First-principles data

With HSE06, we obtain for a Si dangling-bond trap with three C back-bonds near the nitridated SiO2/4H-SiC interface on the polar faces (0.7 Å into the 4H-SiC from interface 1, the Si face, (0001), of 4H-SiC against nitrided SiO2) (remark: one site in one model; this method failed its lab check) an E_vert(0 → -1) − EV in 4H-SiC of 3.44 eV, an energy gained by relaxing the defect in charge state -1 from the geometry of charge state 0 of 0.61 eV, an E_vert(-1 → 0) − EV in 4H-SiC of 2.01 eV, an energy gained by relaxing the defect in charge state 0 from the geometry of charge state -1 of 0.82 eV and an offset ΔQ of the potential energy minima in the configuration coordinate diagram, 0/-1 of 1.7 amu^½ Å.